Formula; Symmetry; System; Method; Remark; Result
YSc7; Fm-3m; neutral missing Sc atom (next to 10 Sc and 2 Y), in the yttrium-rich limit, using a cell of 32 atoms; DFT (LDA); doubtful: it includes the strain energy of another functional's geometry; formation energy 2.10 eV
Pd6AgGa2; Fmmm; -; DFT (r2SCAN); -; bulk modulus 161 GPa
SrAl; R-3m; (11-20) face, 4.5 Å thick film; hybrid DFT (HSE06); -; computed band gap 0.00 eV
rock-salt cadmium oxide; -; substitutional As on the O site, x_As = 6.25%; hybrid DFT (HSE06); -; density of states within about 0.4 eV of the Fermi level 0.216 states/eV per atom
La2Ni4AlP3; P-4m2; substitutional Ga on the Al site, 1-in-4 replacement; DFT (r2SCAN); -; density of states within about 0.4 eV of the Fermi level 0.541 states/eV per atom
NbNi14Zn; P4/mmm; Co substituting for Ni (site 4 of 5), 1 in 28; DFT (r2SCAN); -; substitution energy 0.35 eV
Ir3Zn2; R-3m; (10-11) face, 7.1 Å thick film; optB88-vdW; -; density of states within about 0.2 eV of the Fermi level 0.931 states/eV per atom
CaVF4; I41md; substitutional O on the F site (next to 1 Ca and 2 V), 1-in-16 replacement; r²SCAN+rVV10; -; computed gap between filled and empty levels 0.614 eV
ordered Sn0.1875Si0.3125Ge0.5; Pm; substitutional B on the Si site (site 3 of 5), 1-in-10 replacement; DFT (PBEsol); -; density of states within about 0.4 eV of the Fermi level 0.115 states/eV per atom
silver nickelate; C2/m; (100) face, 10.4 Å thick film; r²SCAN+rVV10; -; net magnetic moment 0.25 μB per atom
CrPtNi6; Fmmm; -; hybrid DFT (HSE06); -; net magnetic moment 1.15 μB per atom
CoCu2; P-6m2; (11-20) face, 3.7 Å thick film; hybrid DFT (HSE06); doubtful: it includes the strain energy of another functional's geometry; surface energy 1.55 J/m²
Pt5Cu2Ga; Pbam; -; DFT (r2SCAN); -; density of states within about 0.4 eV of the Fermi level 0.577 states/eV per atom
RuCoPbO6; P312; (11-20) face, 5.0 Å thick film; DFT (r2SCAN); -; ionization potential 6.08 eV
Ta3Ru; Fm-3m; neutral Ta vacancy (next to 4 Ru and 4 Ta), 32-atom cell; hybrid DFT (HSE06); -; density of states within about 0.4 eV of the Fermi level 0.609 states/eV per atom
Ni5Co6; C2/m; -; DFT (r2SCAN); -; net magnetic moment 1.31 μB per atom